We ran r²SCAN on Ir on Si's site in MoSi2 (I4/mmm) and found that its defect relaxation volume (225-site supercell) is 6.2 Å^3, its shortest defect–Si distance is 2.47 angstrom, its off-center displacement of the Ir defect atom is 0.18 angstrom and its Bader charge on the Ir point-defect atom is -1.28 e.

We ran r²SCAN on HSE06 geometries on Fe on Ti's site in anatase TiO2 (I41/amd) (charge -2, spin 2, about D2d symmetry, nucleus: O with 2 Ti at 1.87 to 1.88 Å and 1 Fe at 2.11 Å, 2.11 Å from the atom with the most spin, mean of 2 alike) (remark: in a test radical the isotropic part was over 25% off the all-electron value) and found that its isotropic hyperfine parameter a for ¹⁷O is -12.3 MHz and its A_dip(¹⁷O) (A∥ = A_iso + 2A_dip) is -2.60 MHz.

When AlMe2Cl adsorbed on bare Si(100), with buckled dimers (p(2×2)) (coverage 0.85 per nm², reacted: split into AlCH3Cl (on Si) and CH3 (on Si), 1 Al-C bond opened) is calculated with RPBE-D3//r²SCAN+rVV10 (remark: the same calculation in r2SCAN+rVV10 missed its lab check; counts from the monomer, though the vapour can be largely dimers; other products may be lower), the reactive chemisorption energy, gas-phase reference (negative = exothermic) is -2.38 eV.

We ran rev-vdW-DF2 on the decomposition of surface-bound MoO(OH)Cl₂ to surface-bound MoO₂Cl₂ and hydrogen adatom on Mo(111) and found that its stretched O-H bond length in the TS geometry (bond breaking) is 1.28 angstrom, its rigid-slab imaginary frequency at the first-order saddle point, given as a positive number is 1439 cm⁻¹, its Q_ads^TS (Bader, net) is -2.02 e and its E_ZPE(TS) − E_ZPE(IS) is -0.16 eV.

We ran r²SCAN on silicon dioxide (SiO₂) (P3₁21) (α-quartz structure, uniaxial tension along [101̄0], all other stress components relaxed) and found that its σ_true (tension, ε = 27.5%) is 43.3 GPa, its σ_true (tension, ε = 30%) is 48.2 GPa, its σ_true (tension, ε = 32.5%) is 52.9 GPa, its σ_true (tension, ε = 35%) is 57.3 GPa, its σ_true (tension, ε = 37.5%) is 61.5 GPa and its σ_true (tension, ε = 40%) is 65.2 GPa.

We ran rev-vdW-DF2 on the surface dissociation step CH₃CHO* + * → CH₃CO* + H* on Ni/Si-terminated NiSi(111) (remark: not checked against measurements) and found that its ΔE_rxn (species adsorbed separately) is -0.13 eV.

When Fᵢ in gallium(III) nitride (GaN) (charge -1, C3v symmetry, local vibrational mode: the 2nd highest of 4 found about its light atoms, mostly of atoms other than the defect's F, 2-fold degenerate) is calculated with HSE06 at r²SCAN's lattice (remark: further local modes may be missing), the harmonic vibrational frequency is 797 cm⁻¹.

We ran ωB97M-V//ωB97X-D3(BJ) on the gas-phase dissociation SiMe2(nBu)⁺ → SiMe2⁺ + nBu (remark: not checked against measurements) and found that its dissociation energy at 0 K is 4.57 eV.

When gaseous GeF(OH)⁻ (doublet, anion of: fluoro(hydroxo)germanium) is calculated with ωB97X-D3(BJ), the germanium–fluorine distance is 1.863 angstrom, the germanium–oxygen distance is 1.871 angstrom and the F–Ge–O valence angle is 92 deg.

We ran HSE on interstitial oxygen in amorphous indium gallium zinc oxide (In:Ga:Zn = 1:3:2) (at a site where it rests at charge 0 as a peroxide ion, with O bonded to Zn at 1.98 Å, Zn at 2.07 Å, and O bonded to Ga at 1.85 Å, Ga at 2.13 Å) (remark: a learned potential made the glass; not checked against measurements, and a related check on crystals missed; a single hole may be bound too weakly; one site in one model; includes a lasting rearrangement of the glass) and found that its correlation energy U is -0.49 eV.

We ran r²SCAN on the Ru-on-Al point defect in the 52.2° asymmetric (3 4̄ 0)//(2 1̄1 10) Σ75 grain boundary of RuAl (CsCl structure) (lowest-energy candidate structure, antisites per unit area: 5.99 nm⁻²) (remark: not checked against measurements) and found that its mean E_seg per antisite atom (vs. substitutional site in bulk RuAl, negative = bound) is -0.48 eV.

We ran HSE06 ΔSCF on r²SCAN geometries on vanadium (V, which isn't a vacancy) on Si's site in β-Si3N4 (P63/m) (charge +1, atom: N with 2 Si at 1.77 Å and 1 V at 1.80 Å, 1.8 Å from the defect) (remark: such values missed their lab check) and found that its ΔEB(N 1s) relative to the same site in the perfect lattice is 0.80 eV and its N 1s core-level binding energy shift relative to the average over N sites in the perfect crystal is 0.90 eV.

We ran B2GP-PLYP-D3(BJ)//ωB97X-D3(BJ) on WCl₅⁺ formation from gas-phase WFCl₅ (e⁻ + WFCl₅ → WCl₅⁺ + F + 2e⁻) (remark: not checked against measurements) and found that its thermodynamic threshold energy at 0 K is 12.27 eV.

When AlHMe2 adsorbed on bare C54-TiSi2(001) (coverage 0.64 per nm², reacted: split into AlC2H6 (on Si and Ti) and H (on Si and Ti), 1 Al-H bond opened) is calculated with rev-vdW-DF2 (remark: not checked against measurements; the thin slab distorts; counts from the monomer, though the vapour can be largely dimers; the surface is metastable, as it has a lower form; other products may be lower), the reactive chemisorption energy, gas-phase reference (negative = exothermic) is -2.16 eV.

We ran PBEsol on r²SCAN geometries on Zn substituting for Ir at an intrinsic stacking fault (ISF) on (111) in iridium (Ir) (Fm3̄m) (remark: not checked against measurements) and found that its segregation energy at the site closest to the fault plane (negative = bound) is -0.310 eV.

We ran RPBE//r²SCAN+rVV10 on an inhibitor layer of pentanenitrile (bound by BuCN → C5H8N* + ½ H2) on bare copper(111) (in-plane cell area 1.48 nm²) (remark: r2SCAN+rVV10 missed its lab check on layers' densities and losses; the full layer is unfavourable at 200 °C and 100 Pa; this layer may not form) and found that its saturation packing density, limited by available sites or by a loss of over 0.5 eV in energy gain relative to the first molecule is 6.1 molecules per nm².